First-principles data

PBEsol+DMFT gives Ca3Ni2O5 (#71) a long-time d-shell moment in the paramagnet (maximum over sites) of 1.740 μB and a maximum instantaneous local moment of a d shell of 1.822 μB.

HISS gives Cd2Ge2As3P (C2) an average electron effective mass of 0.07 m_e.

DFT-HSE06 predicts that As4BeGeSiZn (#82) (remark: without LO-TO splitting) has a top zone-centre optical mode of 512 1/cm.

rVV10 predicts that HSSeY (#6) has a bulk modulus K of 29 GPa.